Computed values

At the DFT-PBE level, zincblende zinc sulfide (remark: doubtful: it includes the strain energy of another functional's geometry) shows an energy relative to the P63mc structure of -1.33 meV/atom.
According to GFN1-xTB (tight binding), SiC in P63/mmc has an energy relative to the P63mc structure of 846.8 meV/atom.
At the DFT-PBEsol level, tetragonal molybdenum mononitride in I4/mmm (remark: doubtful: it includes the strain energy of another functional's geometry) shows an energy relative to the P63mc structure of 327.5 meV/atom.
According to PW91, Zn2SSe in P-4m2 (remark: doubtful: it includes the strain energy of another functional's geometry) has an energy relative to the P63mc structure of -4.46 meV/atom.
According to DFT (LDA), orthorhombic calcium digermanide in Cmmm (remark: doubtful: it includes the strain energy of another functional's geometry) has an energy relative to the P63mc structure of 101.1 meV/atom.
According to DFT (LDA), hexagonal gallium nitride in P6̄m2 (remark: doubtful: it includes the strain energy of another functional's geometry) has an energy relative to the P63mc structure of 665.9 meV/atom.
According to PBE+D3(BJ), γ-silver iodide has an energy relative to the P63mc structure of 11.92 meV/atom.
According to PBEsol+D3(BJ), hexagonal gallium telluride in P6₃/mmc (remark: doubtful: it includes the strain energy of another functional's geometry) has an energy relative to the P63mc structure of -0.98 meV/atom.